Relaxed structures from a DFT study of the etch step (*O)SiCl3 + Cl2(g) → *OCl + SiCl4(g) (Cl2 breaking the last Si-O back bond; once the site has reacted with 2 HCl) on amorphous SiO2 with 4.1 OH per nm²

They can include metastable forms, forms that only their symmetry keeps from distorting, and reference structures, such as a clean host or a free molecule. Many lattices were held, and may come from another functional. Learned potentials proposed many of the starting structures, and made any amorphous part.

A slab (5 Cl, 13 H, 59 O and 29 Si atoms), relaxed in r2SCAN+rVV10 with the first 34 atoms held:
106
Lattice="12.0481 0 0 -0.1842 12.0409 0 0 0 27.5" pbc="T T F"
H 6.495 8.504 6
H 1.397 2.37 6.221
H 5.891 4.253 6.189
H 11.44 11.547 6.235
O 0.269 11.591 6.618
O 0.771 2.226 6.933
O 8.161 3.645 7.092
H 10.633 4.226 7.212
Si 6.606 3.958 7.436
Si 6.571 8.685 7.449
Si 0.771 0.764 7.654
O 7.192 10.182 7.743
H 2.94 4.14 7.884
Si 9.444 3.98 8.027
O 5.941 2.668 8.148
O 7.549 7.546 8.092
O 5.076 8.57 8.086
O 2.237 0.405 8.21
O 6.488 5.182 8.481
O 9.145 0.083 8.704
O 11.695 0.874 8.784
O 9.067 5.368 8.81
O 3.884 10.753 8.875
O 9.703 2.679 8.951
Si 7.654 6.183 8.968
Si 7.948 10.878 9
Si 3.326 0.06 9.347
Si 10.2 1.178 9.301
Si 4.285 9.267 9.312
O 8.806 9.659 9.647
O 2.968 8.441 9.835
O 6.863 11.426 10.101
O 5.329 9.28 10.562
O 2.308 11.819 10.685
Si 2.952 4.262 9.35
O 2.969 5.86 9.493
Si 5.35 2.517 9.647
O 4.48 1.15 9.663
O 4.322 3.705 10.003
O 1.726 3.55 10.181
O 7.35 6.469 10.528
Si 2.873 7.019 10.587
O 6.597 2.664 10.665
O 10.267 1.049 10.908
Si 9.265 9.529 11.199
O 1.458 6.788 11.342
O 10.81 9.919 11.401
O 4.177 7.032 11.565
Si 1.291 3.24 11.725
Si 7.142 11.531 11.714
O 11.728 3.062 11.807
O 9.018 8.043 11.756
O 9.04 3.154 11.917
Si 4.99 8.41 11.92
Si 10.369 2.204 12.044
Si 7.521 2.544 11.991
Si 7.692 7.135 11.952
O 8.37 10.551 12.065
Si 2.06 0.258 12.153
O 7.772 0.963 12.153
O 2.031 1.887 12.279
O 0.36 11.792 12.336
O 6.44 8.021 12.503
O 1.717 4.515 12.655
Si 11.625 10.424 12.692
O 5.945 11.179 12.748
Si 1.226 6.066 12.778
O 3.998 9.232 12.889
O 8.019 6.047 13.087
O 0.578 9.225 13.085
O 6.706 3.091 13.273
O 11.74 6.099 13.316
O 2.786 11.594 13.29
O 10.407 1.504 13.502
O 2.026 7.045 13.819
H 7.112 3.702 13.922
O 10.657 10.897 13.918
Si 3.436 10.27 13.998
H 6.456 1.541 14.309
Si 1.269 8.411 14.317
Si 6.07 11.306 14.398
Si 10.823 0.355 14.559
Si 8.214 6.227 14.692
H 0.834 1.251 14.832
O 6.557 0.765 14.886
Si 11.364 6.442 14.883
O 2.349 9.459 14.913
O 4.643 10.756 14.94
O 9.772 6.524 15.01
O 7.215 10.303 14.991
O 7.763 4.744 15.209
H 7.345 8.29 15.229
H 8.058 10.719 15.215
O 0.171 0.732 15.293
O 0.048 7.874 15.26
O 7.28 7.333 15.379
O 9.703 0.285 15.753
O -0.044 5.354 15.892
H 11.572 4.504 16.017
H 7.744 4.535 16.146
Cl 9.871 3.006 17.012
Cl 10.103 9.007 17.005
Si 9.565 0.985 17.203
Cl 7.71 0.718 17.927
Cl 8.548 9.264 18.224
Cl 10.931 0.275 18.499

A slab (5 Cl, 13 H, 59 O and 29 Si atoms), relaxed in r2SCAN+rVV10 with the first 34 atoms held:
106
Lattice="12.0481 0 0 -0.1842 12.0409 0 0 0 27.5" pbc="T T F"
H 6.495 8.504 6
H 1.397 2.37 6.221
H 5.891 4.253 6.189
H 11.44 11.547 6.235
O 0.269 11.591 6.618
O 0.771 2.226 6.933
O 8.161 3.645 7.092
H 10.633 4.226 7.212
Si 6.606 3.958 7.436
Si 6.571 8.685 7.449
Si 0.771 0.764 7.654
O 7.192 10.182 7.743
H 2.94 4.14 7.884
Si 9.444 3.98 8.027
O 5.941 2.668 8.148
O 7.549 7.546 8.092
O 5.076 8.57 8.086
O 2.237 0.405 8.21
O 6.488 5.182 8.481
O 9.145 0.083 8.704
O 11.695 0.874 8.784
O 9.067 5.368 8.81
O 3.884 10.753 8.875
O 9.703 2.679 8.951
Si 7.654 6.183 8.968
Si 7.948 10.878 9
Si 3.326 0.06 9.347
Si 10.2 1.178 9.301
Si 4.285 9.267 9.312
O 8.806 9.659 9.647
O 2.968 8.441 9.835
O 6.863 11.426 10.101
O 5.329 9.28 10.562
O 2.308 11.819 10.685
Si 2.946 4.268 9.35
O 2.969 5.866 9.49
Si 5.345 2.52 9.648
O 4.482 1.15 9.659
O 4.315 3.705 10.001
O 1.714 3.57 10.18
O 7.345 6.466 10.527
Si 2.87 7.02 10.588
O 6.582 2.672 10.68
O 10.263 1.046 10.907
Si 9.266 9.526 11.198
O 1.456 6.787 11.346
O 10.816 9.893 11.392
O 4.174 7.033 11.566
Si 1.284 3.243 11.723
Si 7.144 11.532 11.713
O 11.72 3.062 11.8
O 9.011 8.041 11.753
O 9.038 3.156 11.905
Si 7.686 7.134 11.949
Si 4.986 8.412 11.92
Si 10.365 2.206 12.038
Si 7.521 2.545 11.995
O 8.378 10.556 12.066
Si 2.053 0.266 12.152
O 7.77 0.965 12.152
O 2.034 1.893 12.254
O 0.356 11.779 12.293
O 6.436 8.021 12.504
O 1.697 4.517 12.662
Si 11.656 10.402 12.666
Si 1.218 6.069 12.783
O 5.948 11.182 12.75
O 3.999 9.234 12.891
O 8.01 6.048 13.088
O 0.613 9.206 13.056
O 6.74 3.091 13.301
O 11.726 6.123 13.315
O 2.783 11.594 13.279
O 10.394 1.501 13.496
O 2.028 7.032 13.829
H 7.191 3.696 13.924
O 10.706 10.867 13.91
Si 3.428 10.278 13.991
Si 1.281 8.411 14.315
H 6.529 1.502 14.359
Si 6.066 11.279 14.402
Si 10.85 0.336 14.512
Si 8.217 6.26 14.687
Si 11.3 6.525 14.847
O 6.585 0.718 14.931
O 2.354 9.458 14.915
O 4.629 10.76 14.941
O 9.723 6.807 14.954
O 7.162 10.211 14.975
H 8.052 10.559 15.108
O 0.248 0.641 15.174
O 7.98 4.734 15.222
H 7.171 8.206 15.246
O 0.063 7.897 15.267
H 0.443 1.546 15.43
O 7.165 7.246 15.397
O 9.615 0.355 15.635
O 11.75 5.266 15.769
H 7.791 4.58 16.151
H 11.548 5.29 16.707
Cl 9.715 11.339 16.927
Cl 7.928 2.377 17.59
Cl 11.216 2.593 17.994
Cl 9.32 5.249 18.414
Si 9.412 3.227 18.653
Cl 9.218 2.782 20.609

A slab (5 Cl, 13 H, 59 O and 29 Si atoms), relaxed in r2SCAN+rVV10 with the first 34 atoms held:
106
Lattice="12.0481 0 0 -0.1842 12.0409 0 0 0 27.5" pbc="T T F"
H 6.495 8.504 6
H 1.397 2.37 6.221
H 5.891 4.253 6.189
H 11.44 11.547 6.235
O 0.269 11.591 6.618
O 0.771 2.226 6.933
O 8.161 3.645 7.092
H 10.633 4.226 7.212
Si 6.606 3.958 7.436
Si 6.571 8.685 7.449
Si 0.771 0.764 7.654
O 7.192 10.182 7.743
H 2.94 4.14 7.884
Si 9.444 3.98 8.027
O 5.941 2.668 8.148
O 7.549 7.546 8.092
O 5.076 8.57 8.086
O 2.237 0.405 8.21
O 6.488 5.182 8.481
O 9.145 0.083 8.704
O 11.695 0.874 8.784
O 9.067 5.368 8.81
O 3.884 10.753 8.875
O 9.703 2.679 8.951
Si 7.654 6.183 8.968
Si 7.948 10.878 9
Si 3.326 0.06 9.347
Si 10.2 1.178 9.301
Si 4.285 9.267 9.312
O 8.806 9.659 9.647
O 2.968 8.441 9.835
O 6.863 11.426 10.101
O 5.329 9.28 10.562
O 2.308 11.819 10.685
Si 2.946 4.267 9.35
O 2.968 5.865 9.495
Si 5.346 2.52 9.648
O 4.482 1.149 9.663
O 4.315 3.705 10.003
O 1.716 3.567 10.183
O 7.343 6.467 10.527
Si 2.87 7.021 10.59
O 6.583 2.673 10.68
O 10.261 1.046 10.907
Si 9.264 9.525 11.198
O 1.455 6.79 11.349
O 10.815 9.886 11.393
O 4.172 7.035 11.571
Si 1.282 3.243 11.724
Si 7.144 11.533 11.712
O 11.718 3.067 11.798
O 9.008 8.042 11.757
O 9.037 3.158 11.906
Si 7.683 7.134 11.95
Si 4.986 8.413 11.921
Si 10.364 2.208 12.036
Si 7.52 2.545 11.995
O 8.377 10.556 12.066
Si 2.052 0.264 12.153
O 7.772 0.965 12.152
O 2.027 1.891 12.261
O 0.356 11.773 12.289
O 6.435 8.02 12.507
O 1.692 4.516 12.666
Si 11.652 10.4 12.666
O 5.947 11.183 12.747
Si 1.214 6.069 12.783
O 4 9.233 12.896
O 8.01 6.046 13.086
O 0.607 9.205 13.067
O 6.742 3.086 13.304
O 11.72 6.127 13.309
O 2.78 11.592 13.283
O 10.399 1.506 13.495
O 2.024 7.03 13.833
H 7.193 3.693 13.924
O 10.697 10.87 13.904
Si 3.428 10.277 13.995
Si 1.28 8.409 14.321
H 6.541 1.495 14.356
Si 6.07 11.274 14.399
Si 10.857 0.34 14.507
Si 8.218 6.253 14.685
Si 11.3 6.522 14.844
O 6.599 0.71 14.928
O 2.356 9.456 14.92
O 4.633 10.76 14.944
O 9.724 6.802 14.952
O 7.162 10.198 14.965
H 8.07 10.518 15.025
O 0.265 0.635 15.153
O 7.984 4.724 15.21
H 7.165 8.193 15.242
O 0.064 7.891 15.275
H 0.495 1.546 15.355
O 7.166 7.234 15.4
O 9.632 0.362 15.637
O 11.76 5.259 15.757
H 7.809 4.559 16.141
H 11.677 5.324 16.712
Cl 9.734 11.335 16.919
Cl 7.897 2.357 17.541
Cl 11.185 2.605 17.915
Cl 9.261 5.235 18.382
Si 9.382 3.213 18.598
Cl 9.212 2.744 20.551

A slab (5 Cl, 13 H, 59 O and 29 Si atoms), relaxed in r2SCAN+rVV10 with the first 34 atoms held:
106
Lattice="12.0481 0 0 -0.1842 12.0409 0 0 0 27.5" pbc="T T F"
H 6.495 8.504 6
H 1.397 2.37 6.221
H 5.891 4.253 6.189
H 11.44 11.547 6.235
O 0.269 11.591 6.618
O 0.771 2.226 6.933
O 8.161 3.645 7.092
H 10.633 4.226 7.212
Si 6.606 3.958 7.436
Si 6.571 8.685 7.449
Si 0.771 0.764 7.654
O 7.192 10.182 7.743
H 2.94 4.14 7.884
Si 9.444 3.98 8.027
O 5.941 2.668 8.148
O 7.549 7.546 8.092
O 5.076 8.57 8.086
O 2.237 0.405 8.21
O 6.488 5.182 8.481
O 9.145 0.083 8.704
O 11.695 0.874 8.784
O 9.067 5.368 8.81
O 3.884 10.753 8.875
O 9.703 2.679 8.951
Si 7.654 6.183 8.968
Si 7.948 10.878 9
Si 3.326 0.06 9.347
Si 10.2 1.178 9.301
Si 4.285 9.267 9.312
O 8.806 9.659 9.647
O 2.968 8.441 9.835
O 6.863 11.426 10.101
O 5.329 9.28 10.562
O 2.308 11.819 10.685
Si 2.94 4.269 9.352
O 2.97 5.867 9.494
Si 5.345 2.521 9.648
O 4.484 1.148 9.66
O 4.309 3.702 10.002
O 1.706 3.579 10.187
O 7.347 6.465 10.529
Si 2.869 7.021 10.591
O 6.584 2.682 10.68
O 10.266 1.043 10.906
Si 9.274 9.528 11.196
O 1.458 6.79 11.354
O 10.827 9.89 11.381
O 4.174 7.037 11.57
Si 1.287 3.247 11.734
Si 7.151 11.534 11.709
O 11.725 3.051 11.825
O 9.012 8.044 11.756
O 9.048 3.15 11.915
Si 7.686 7.138 11.948
Si 4.987 8.415 11.92
Si 7.526 2.55 11.992
O 7.767 0.969 12.146
Si 10.371 2.19 12.051
O 8.39 10.564 12.061
Si 2.059 0.274 12.153
O 2.05 1.898 12.244
O 0.365 11.783 12.313
O 6.439 8.029 12.503
O 1.703 4.522 12.67
Si 11.658 10.402 12.662
O 5.956 11.179 12.745
Si 1.231 6.076 12.797
O 4.008 9.242 12.895
O 7.995 6.056 13.098
O 0.622 9.214 13.062
O 6.747 3.095 13.303
O 11.748 6.131 13.35
O 2.797 11.609 13.28
O 10.382 1.467 13.499
O 2.054 7.049 13.827
H 7.182 3.72 13.91
O 10.681 10.846 13.891
Si 3.447 10.295 13.989
Si 1.304 8.423 14.317
H 6.547 1.504 14.363
Si 6.094 11.279 14.393
Si 10.792 0.301 14.532
Si 8.237 6.313 14.686
O 6.661 0.71 14.912
Si 11.328 6.553 14.888
O 9.748 6.833 14.915
O 2.366 9.488 14.916
O 7.198 10.208 14.949
O 4.652 10.779 14.938
H 7.198 8.307 15.133
H 8.073 10.578 15.128
O 0.141 0.785 15.198
O 7.975 4.816 15.284
O 0.101 7.917 15.286
O 7.213 7.359 15.369
O 9.624 0.152 15.677
H 0.502 0.285 15.937
H 11.42 4.529 15.875
O 11.771 5.42 15.954
H 7.845 4.689 16.227
Si 9.492 0.606 17.219
Cl 9.581 2.637 17.349
Cl 8.209 8.083 17.769
Cl 7.586 11.974 17.998
Cl 10.866 11.879 18.275
Cl 8.97 8.651 19.536

A slab (5 Cl, 13 H, 59 O and 29 Si atoms), relaxed in r2SCAN+rVV10 with the first 34 atoms held:
106
Lattice="12.0481 0 0 -0.1842 12.0409 0 0 0 27.5" pbc="T T F"
H 6.495 8.504 6
H 1.397 2.37 6.221
H 5.891 4.253 6.189
H 11.44 11.547 6.235
O 0.269 11.591 6.618
O 0.771 2.226 6.933
O 8.161 3.645 7.092
H 10.633 4.226 7.212
Si 6.606 3.958 7.436
Si 6.571 8.685 7.449
Si 0.771 0.764 7.654
O 7.192 10.182 7.743
H 2.94 4.14 7.884
Si 9.444 3.98 8.027
O 5.941 2.668 8.148
O 7.549 7.546 8.092
O 5.076 8.57 8.086
O 2.237 0.405 8.21
O 6.488 5.182 8.481
O 9.145 0.083 8.704
O 11.695 0.874 8.784
O 9.067 5.368 8.81
O 3.884 10.753 8.875
O 9.703 2.679 8.951
Si 7.654 6.183 8.968
Si 7.948 10.878 9
Si 3.326 0.06 9.347
Si 10.2 1.178 9.301
Si 4.285 9.267 9.312
O 8.806 9.659 9.647
O 2.968 8.441 9.835
O 6.863 11.426 10.101
O 5.329 9.28 10.562
O 2.308 11.819 10.685
Si 2.946 4.268 9.351
O 2.974 5.866 9.493
Si 5.347 2.519 9.649
O 4.483 1.148 9.66
O 4.314 3.702 10.002
O 1.712 3.581 10.185
O 7.338 6.474 10.524
Si 2.876 7.021 10.589
O 6.588 2.672 10.677
O 10.267 1.045 10.906
Si 9.267 9.52 11.197
O 1.462 6.797 11.352
O 10.817 9.891 11.387
O 4.175 7.037 11.572
Si 1.285 3.247 11.728
Si 7.149 11.526 11.713
O 11.723 3.063 11.806
O 9.011 8.036 11.756
O 9.042 3.145 11.92
Si 7.681 7.133 11.949
Si 4.989 8.415 11.922
Si 10.372 2.197 12.046
Si 7.522 2.54 11.996
O 7.771 0.959 12.147
O 8.383 10.552 12.065
Si 2.054 0.275 12.15
O 2.045 1.899 12.244
O 0.357 11.786 12.297
O 6.439 8.029 12.506
O 1.704 4.523 12.668
Si 11.65 10.41 12.66
Si 1.226 6.075 12.784
O 5.961 11.165 12.757
O 4 9.236 12.895
O 0.62 9.219 13.044
O 7.989 6.031 13.074
O 6.728 3.077 13.297
O 11.743 6.129 13.333
O 2.786 11.605 13.281
O 10.409 1.476 13.493
O 2.033 7.038 13.841
H 7.183 3.663 13.937
O 10.7 10.861 13.911
Si 3.44 10.291 13.987
Si 1.285 8.427 14.302
H 6.525 1.497 14.357
Si 6.092 11.273 14.407
Si 10.862 0.333 14.528
Si 8.219 6.205 14.675
O 6.649 0.71 14.916
Si 11.317 6.524 14.872
O 9.734 6.713 14.944
O 2.351 9.482 14.912
O 4.641 10.774 14.94
O 7.185 10.213 14.998
O 0.256 0.795 15.114
O 7.955 4.68 15.185
H 7.209 8.167 15.233
H 8.061 10.573 15.186
O 0.061 7.924 15.257
O 7.183 7.208 15.384
O 9.757 0.241 15.738
H 0.634 0.314 15.856
O 11.683 5.352 15.928
H 8.292 4.352 16.024
H 0.553 5.17 16.14
Si 9.676 0.838 17.232
Cl 9.863 2.865 17.196
Cl 9.662 9.024 17.183
Cl 7.94 0.299 18.081
Cl 11.235 0.144 18.341
Cl 8.166 8.662 18.442

A slab (5 Cl, 13 H, 59 O and 29 Si atoms), relaxed in r2SCAN+rVV10 with the first 34 atoms held:
106
Lattice="12.0481 0 0 -0.1842 12.0409 0 0 0 27.5" pbc="T T F"
H 6.495 8.504 6
H 1.397 2.37 6.221
H 5.891 4.253 6.189
H 11.44 11.547 6.235
O 0.269 11.591 6.618
O 0.771 2.226 6.933
O 8.161 3.645 7.092
H 10.633 4.226 7.212
Si 6.606 3.958 7.436
Si 6.571 8.685 7.449
Si 0.771 0.764 7.654
O 7.192 10.182 7.743
H 2.94 4.14 7.884
Si 9.444 3.98 8.027
O 5.941 2.668 8.148
O 7.549 7.546 8.092
O 5.076 8.57 8.086
O 2.237 0.405 8.21
O 6.488 5.182 8.481
O 9.145 0.083 8.704
O 11.695 0.874 8.784
O 9.067 5.368 8.81
O 3.884 10.753 8.875
O 9.703 2.679 8.951
Si 7.654 6.183 8.968
Si 7.948 10.878 9
Si 3.326 0.06 9.347
Si 10.2 1.178 9.301
Si 4.285 9.267 9.312
O 8.806 9.659 9.647
O 2.968 8.441 9.835
O 6.863 11.426 10.101
O 5.329 9.28 10.562
O 2.308 11.819 10.685
Si 2.951 4.27 9.349
O 2.983 5.869 9.494
Si 5.347 2.516 9.648
O 4.482 1.148 9.657
O 4.317 3.703 10.002
O 1.714 3.588 10.179
O 7.331 6.471 10.526
Si 2.874 7.023 10.588
O 6.583 2.661 10.681
O 10.273 1.053 10.906
Si 9.256 9.513 11.201
O 1.455 6.799 11.343
O 10.799 9.894 11.409
O 4.168 7.044 11.579
Si 1.282 3.256 11.721
Si 7.144 11.525 11.713
O 11.718 3.091 11.787
O 9.008 8.022 11.757
O 9.037 3.154 11.908
Si 4.985 8.421 11.924
Si 10.375 2.214 12.038
Si 7.525 2.528 11.992
Si 7.677 7.126 11.953
Si 2.036 0.278 12.143
O 7.797 0.951 12.138
O 8.35 10.521 12.068
O 2.03 1.903 12.236
O 0.341 11.789 12.281
O 6.435 8.024 12.518
O 1.711 4.529 12.662
Si 11.623 10.43 12.683
O 5.937 11.192 12.744
Si 1.23 6.081 12.778
O 4.013 9.248 12.907
O 7.986 6.015 13.075
O 0.587 9.234 13.079
O 6.735 3.057 13.3
O 11.753 6.123 13.346
O 2.76 11.606 13.275
O 10.425 1.519 13.492
O 2.039 7.054 13.823
O 10.677 10.906 13.922
H 7.233 3.595 13.951
Si 3.429 10.308 13.987
Si 1.284 8.432 14.31
H 6.566 1.459 14.389
Si 6.088 11.26 14.396
Si 10.844 0.375 14.544
Si 8.298 6.098 14.659
H 7.058 9.271 14.671
O 6.702 0.667 14.936
Si 11.358 6.504 14.897
O 2.354 9.485 14.915
O 7.192 10.194 14.935
O 4.614 10.825 14.939
O 9.768 6.679 14.989
O 0.259 0.806 15.115
O 8.126 4.548 15.133
O 7.217 7.112 15.328
O 0.092 7.898 15.285
O 9.747 0.371 15.749
H 0.641 0.293 15.831
H 8.666 4.156 15.831
O 11.724 5.314 15.933
H 0.592 5.08 16.096
H 7.504 7.561 16.133
Cl 8.974 9.335 16.859
Si 9.647 0.894 17.256
Cl 9.991 2.912 17.318
Cl 7.846 0.509 18.053
Cl 10.15 8.325 18.122
Cl 11.103 0.028 18.386

A slab (5 Cl, 13 H, 59 O and 29 Si atoms), relaxed in r2SCAN+rVV10 with the first 34 atoms held:
106
Lattice="12.0481 0 0 -0.1842 12.0409 0 0 0 27.5" pbc="T T F"
H 6.495 8.504 6
H 1.397 2.37 6.221
H 5.891 4.253 6.189
H 11.44 11.547 6.235
O 0.269 11.591 6.618
O 0.771 2.226 6.933
O 8.161 3.645 7.092
H 10.633 4.226 7.212
Si 6.606 3.958 7.436
Si 6.571 8.685 7.449
Si 0.771 0.764 7.654
O 7.192 10.182 7.743
H 2.94 4.14 7.884
Si 9.444 3.98 8.027
O 5.941 2.668 8.148
O 7.549 7.546 8.092
O 5.076 8.57 8.086
O 2.237 0.405 8.21
O 6.488 5.182 8.481
O 9.145 0.083 8.704
O 11.695 0.874 8.784
O 9.067 5.368 8.81
O 3.884 10.753 8.875
O 9.703 2.679 8.951
Si 7.654 6.183 8.968
Si 7.948 10.878 9
Si 3.326 0.06 9.347
Si 10.2 1.178 9.301
Si 4.285 9.267 9.312
O 8.806 9.659 9.647
O 2.968 8.441 9.835
O 6.863 11.426 10.101
O 5.329 9.28 10.562
O 2.308 11.819 10.685
Si 2.949 4.265 9.351
O 2.964 5.862 9.499
Si 5.348 2.519 9.648
O 4.479 1.151 9.663
O 4.32 3.706 10.002
O 1.724 3.553 10.183
O 7.344 6.47 10.525
Si 2.869 7.022 10.593
O 6.589 2.669 10.672
O 10.268 1.048 10.907
Si 9.266 9.526 11.199
O 1.455 6.793 11.352
O 10.812 9.91 11.404
O 4.173 7.037 11.57
Si 1.286 3.245 11.726
Si 7.147 11.53 11.713
O 11.722 3.066 11.804
O 9.016 8.039 11.753
O 9.037 3.156 11.911
Si 7.688 7.134 11.949
Si 4.989 8.414 11.922
Si 10.366 2.206 12.041
Si 7.52 2.543 11.993
O 7.776 0.963 12.145
O 8.375 10.551 12.066
Si 2.058 0.261 12.151
O 2.024 1.89 12.281
O 0.359 11.79 12.326
O 6.44 8.023 12.502
O 1.707 4.52 12.66
Si 11.634 10.42 12.691
Si 1.222 6.073 12.79
O 5.955 11.177 12.754
O 4.004 9.241 12.893
O 8.009 6.039 13.078
O 0.591 9.225 13.083
O 6.718 3.079 13.288
O 11.737 6.112 13.334
O 2.787 11.601 13.288
O 10.402 1.505 13.498
O 2.03 7.047 13.828
H 7.139 3.692 13.925
O 10.676 10.899 13.923
Si 3.439 10.281 13.999
H 6.518 1.507 14.345
Si 1.277 8.417 14.324
Si 6.088 11.282 14.404
Si 10.853 0.366 14.551
Si 8.209 6.233 14.681
H 0.851 1.303 14.779
O 6.639 0.723 14.907
Si 11.338 6.486 14.89
O 2.357 9.466 14.917
O 4.644 10.773 14.941
O 9.746 6.641 14.977
O 7.195 10.231 14.987
O 0.214 0.76 15.249
O 7.858 4.723 15.202
H 7.253 8.241 15.228
H 8.061 10.603 15.202
O 0.058 7.892 15.272
O 7.212 7.281 15.372
O 9.763 0.283 15.765
O 11.899 5.373 15.921
H 7.79 4.529 16.14
H 11.414 4.553 16.052
Cl 9.71 9.087 17.115
Cl 9.744 2.928 17.18
Si 9.626 0.88 17.255
Cl 7.838 0.368 18.013
Cl 8.213 8.77 18.385
Cl 11.104 0.239 18.466

A slab (1 Cl, 13 H, 59 O and 28 Si atoms), relaxed in r2SCAN+rVV10 with the first 34 atoms held:
101
Lattice="12.0481 0 0 -0.1842 12.0409 0 0 0 27.5" pbc="T T F"
H 6.495 8.504 6
H 1.397 2.37 6.221
H 5.891 4.253 6.189
H 11.44 11.547 6.235
O 0.269 11.591 6.618
O 0.771 2.226 6.933
O 8.161 3.645 7.092
H 10.633 4.226 7.212
Si 6.606 3.958 7.436
Si 6.571 8.685 7.449
Si 0.771 0.764 7.654
O 7.192 10.182 7.743
H 2.94 4.14 7.884
Si 9.444 3.98 8.027
O 5.941 2.668 8.148
O 7.549 7.546 8.092
O 5.076 8.57 8.086
O 2.237 0.405 8.21
O 6.488 5.182 8.481
O 9.145 0.083 8.704
O 11.695 0.874 8.784
O 9.067 5.368 8.81
O 3.884 10.753 8.875
O 9.703 2.679 8.951
Si 7.654 6.183 8.968
Si 7.948 10.878 9
Si 3.326 0.06 9.347
Si 10.2 1.178 9.301
Si 4.285 9.267 9.312
O 8.806 9.659 9.647
O 2.968 8.441 9.835
O 6.863 11.426 10.101
O 5.329 9.28 10.562
O 2.308 11.819 10.685
Si 2.946 4.269 9.351
O 2.969 5.867 9.492
Si 5.347 2.52 9.649
O 4.482 1.15 9.661
O 4.315 3.705 10.001
O 1.714 3.578 10.186
O 7.347 6.468 10.528
Si 2.872 7.021 10.589
O 6.586 2.675 10.678
O 10.265 1.042 10.906
Si 9.274 9.526 11.194
O 1.458 6.792 11.352
O 10.829 9.886 11.371
O 4.176 7.034 11.567
Si 1.285 3.246 11.728
Si 7.151 11.528 11.714
O 11.722 3.061 11.8
O 9.013 8.043 11.755
O 9.045 3.146 11.914
Si 4.988 8.413 11.919
Si 10.374 2.196 12.043
Si 7.524 2.546 11.994
Si 7.687 7.137 11.951
O 8.398 10.567 12.058
Si 2.058 0.273 12.152
O 7.759 0.965 12.157
O 2.041 1.897 12.247
O 0.365 11.777 12.312
O 6.438 8.027 12.503
O 1.695 4.521 12.671
Si 11.66 10.393 12.651
Si 1.222 6.075 12.789
O 5.964 11.158 12.756
O 3.993 9.234 12.885
O 0.623 9.2 13.043
O 8.003 6.052 13.093
O 6.744 3.107 13.296
O 2.795 11.607 13.28
O 11.744 6.135 13.351
O 10.413 1.473 13.489
O 2.046 7.034 13.835
H 7.204 3.698 13.922
O 10.692 10.835 13.889
Si 3.442 10.287 13.983
H 6.496 1.526 14.344
Si 1.297 8.418 14.305
Si 6.079 11.288 14.407
Si 10.805 0.297 14.51
Si 8.226 6.287 14.688
O 6.563 0.741 14.912
Si 11.3 6.556 14.881
O 9.728 6.846 14.934
O 2.354 9.482 14.909
O 4.641 10.755 14.939
O 7.202 10.272 15.011
O 0.13 0.768 15.227
O 8.001 4.765 15.238
O 0.095 7.915 15.278
H 7.212 8.243 15.254
H 8.028 10.712 15.268
O 7.176 7.281 15.389
O 9.575 0.045 15.61
H 0.478 0.236 15.947
O 11.58 5.363 15.941
H 0.434 5.089 16.119
H 7.979 4.6 16.183
Cl 9.284 1.372 16.614

A slab (1 Cl, 13 H, 59 O and 28 Si atoms), relaxed in r2SCAN+rVV10 with the first 34 atoms held:
101
Lattice="12.0481 0 0 -0.1842 12.0409 0 0 0 27.5" pbc="T T F"
H 6.495 8.504 6
H 1.397 2.37 6.221
H 5.891 4.253 6.189
H 11.44 11.547 6.235
O 0.269 11.591 6.618
O 0.771 2.226 6.933
O 8.161 3.645 7.092
H 10.633 4.226 7.212
Si 6.606 3.958 7.436
Si 6.571 8.685 7.449
Si 0.771 0.764 7.654
O 7.192 10.182 7.743
H 2.94 4.14 7.884
Si 9.444 3.98 8.027
O 5.941 2.668 8.148
O 7.549 7.546 8.092
O 5.076 8.57 8.086
O 2.237 0.405 8.21
O 6.488 5.182 8.481
O 9.145 0.083 8.704
O 11.695 0.874 8.784
O 9.067 5.368 8.81
O 3.884 10.753 8.875
O 9.703 2.679 8.951
Si 7.654 6.183 8.968
Si 7.948 10.878 9
Si 3.326 0.06 9.347
Si 10.2 1.178 9.301
Si 4.285 9.267 9.312
O 8.806 9.659 9.647
O 2.968 8.441 9.835
O 6.863 11.426 10.101
O 5.329 9.28 10.562
O 2.308 11.819 10.685
Si 2.944 4.27 9.35
O 2.967 5.868 9.496
Si 5.345 2.52 9.648
O 4.481 1.15 9.659
O 4.313 3.705 10.001
O 1.712 3.579 10.183
O 7.345 6.465 10.528
Si 2.869 7.023 10.592
O 6.581 2.675 10.68
O 10.263 1.047 10.907
Si 9.268 9.523 11.197
O 1.455 6.796 11.354
O 10.82 9.886 11.385
O 4.17 7.037 11.573
Si 1.278 3.249 11.724
Si 7.149 11.53 11.713
O 11.715 3.069 11.795
O 9.009 8.04 11.757
O 9.036 3.155 11.909
Si 4.987 8.414 11.921
Si 10.365 2.207 12.038
Si 7.518 2.545 11.995
Si 7.685 7.131 11.952
Si 2.052 0.273 12.15
O 7.768 0.965 12.15
O 8.388 10.56 12.063
O 2.03 1.9 12.251
O 0.356 11.783 12.289
O 6.435 8.018 12.505
O 1.685 4.524 12.67
Si 11.656 10.405 12.658
Si 1.21 6.078 12.789
O 5.959 11.168 12.752
O 4.001 9.24 12.891
O 0.622 9.214 13.048
O 8.008 6.042 13.089
O 6.734 3.09 13.3
O 11.725 6.143 13.337
O 2.786 11.605 13.276
O 10.406 1.501 13.494
O 2.028 7.035 13.84
H 7.19 3.682 13.93
O 10.7 10.866 13.898
Si 3.435 10.292 13.987
Si 1.29 8.429 14.308
H 6.556 1.479 14.373
Si 6.083 11.262 14.404
Si 10.854 0.333 14.509
Si 8.224 6.245 14.689
O 6.636 0.69 14.932
Si 11.314 6.552 14.878
O 2.363 9.473 14.912
O 4.634 10.773 14.94
O 9.733 6.774 14.957
O 7.159 10.172 14.974
O 0.262 0.608 15.163
O 7.989 4.718 15.225
H 7.172 8.191 15.24
H 8.036 10.516 15.181
O 0.08 7.927 15.276
O 7.175 7.232 15.399
O 9.629 0.385 15.637
H 0.428 1.463 15.567
O 11.721 5.365 15.913
H 7.902 4.553 16.166
H 0.485 5.485 16.409
Cl 9.697 11.347 16.918
